Calculated properties

Compound & Space group & Case & Method & Result \\
\hline
hexagonal close-packed Tl & - & substitutional Sn, 1-in-36 doping, with -1% equibiaxial strain parallel to (0001) & SevenNet-0 (machine-learned potential) & substitution energy -0.01 eV \\
InGaN2 & Pmn21, orthorhombic & - & LDA & lattice constant a 3.314 Å; lattice constant b 5.832 Å; lattice constant c 5.366 Å; density 6.807 g/cm³; mean distance to the nearest neighbour 1.974 Å; mean distance from Ga to its 4 nearest neighbours 1.960 Å \\
Si2GeC & P63mc & - & r2SCAN & energy of formation 0.35 eV/atom \\
cubic double perovskite Cs2AgInBr6 & - & - & RPBE & energy of formation -1.43 eV/atom \\
GaAlNP(11-20) surface & P3m1, trigonal & film thickness 5.3 Å & RPBE & ionization energy 5.22 eV \\
CoNiSi4 & R-3m & (11-20) surface, 7.5 Å film & MACE-MPA-0 (machine-learned potential) & surface energy 1.38 J/m2 \\
In2GaAl2N5 & Cm & - & PBEsol & mean distance from Ga to its 4 nearest neighbours 1.965 Å; mean distance from In to its 4 nearest neighbours 2.141 Å \\
Sc2Ge2SeS4 & P3m1, trigonal & - & LDA & energy of formation -1.21 eV/atom \\
Ta2V(110) surface & I4/mmm, tetragonal & film thickness 6.7 Å & PET-MAD-S 1.6 (machine-learned potential) & surface energy 2.71 J/m2 \\
WMoS4 & C2/m & sheet, 1 layer & PBE+D3(BJ) & electron affinity 3.98 eV \\
Ge3Si3N8 & Pm, monoclinic & substitutional Al on the Si site (site 2 of 3), sublattice concentration 1/6 & LDA & calculated widest gap near the Fermi level 3.307 eV; calculated gap between filled and empty levels 0.000 eV \\
Fe2CoNi & Cm & (010) surface, 6.3 Å film & PBE & net moment 2.01 μB/atom \\
InGaSbAs(11-20) surface & P3m1, trigonal & film thickness 8.7 Å & PBE & electron affinity 3.93 eV \\
YScAl3N5 & Cm, monoclinic & - & PBEsol & energy of formation -1.42 eV/atom \\
TaNbC2(11-20) surface & P-6m2, hexagonal & film thickness 5.5 Å & r2SCAN & surface energy 2.25 J/m2 \\
BiSb3S3Te3 & Cm & sheet, 1 layer & PBE+D3(BJ) & energy of formation -0.17 eV/atom \\
hcp Co(0001) surface & P63/mmc, hexagonal & film thickness 9.9 Å & PBEsol & density of states within about 0.2 eV of the Fermi level 0.948 states/eV per atom; spin polarisation near the Fermi level -67.30 %; largest spin moment on one atom 1.699 μB \\
ω-Zr & P6/mmm, hexagonal & - & SCAN & density of states within about 0.4 eV of the Fermi level 0.937 states/eV per atom \\
HfSTe & - & neutral Te vacancy in a sheet, under +2.4% of biaxial strain in its plane, 36-atom cell, from the pure elements & PBEsol & defect formation energy 2.26 eV \\
Ga3AlN3P(010) surface & Cm, monoclinic & film thickness 6.7 Å & rev-vdW-DF2 & electron affinity 3.98 eV \\
TiS2 & I41/amd & Nb substituting for Ti, 1 in 8 & PBEsol & lattice constant a 6.803 Å; lattice constant c 9.560 Å; mean distance from the doped site to its 6 nearest neighbours 2.441 Å; change in volume per atom -0.486 % \\
Au6AsPS6 & R3, rhombohedral & - & PET-MAD-S 1.6 (machine-learned potential) & volume 22.1 Å³/atom \\
LiNiAl2(110) surface & Fm-3m, cubic & film thickness 8.3 Å & PBE & work function 3.62 eV \\
PtAgCu2 & Pmm2, orthorhombic & - & r2SCAN & lattice constant a 2.766 Å; lattice constant b 3.719 Å; lattice constant c 5.449 Å; density 12.74 g/cm³; mean distance to the nearest neighbour 2.587 Å; shortest distance between two atoms 2.546 Å \\
Ti3PtSi4 & Pm, monoclinic & - & PBEsol & lattice constant a 4.925 Å; lattice constant b 3.716 Å; lattice constant c 6.329 Å; β of the conventional cell 91.65 ° \\
Al2CTe & R3m & - & PBEsol & lattice constant a 3.626 Å; lattice constant c 19.98 Å \\
BiNbO4(010) surface & P2/c, monoclinic & film thickness 17.2 Å & PBE & electron affinity 4.49 eV \\
PtNiCu2 & C2/m, monoclinic & - & PBEsol & energy of formation -0.09 eV/atom \\
VMoO5 & P4/n, tetragonal & - & r²SCAN+D3(BJ) & energy of formation -2.31 eV/atom \\
Sr2Ca2AsPBr2 & I4/mmm, tetragonal & - & PET-OMAD-S+D3(BJ) (machine-learned potential) & transverse speed of sound in a polycrystal 2.634 km/s; elastic Debye temperature 292.1 K \\
CdPbSTe(11-20) surface & R3m, rhombohedral & film thickness 8.4 Å & r2SCAN & calculated band gap 1.51 eV \\
RbSrCO3F(11-20) surface & P-6m2, hexagonal & film thickness 7.9 Å & PBEsol & surface energy 0.46 J/m2 \\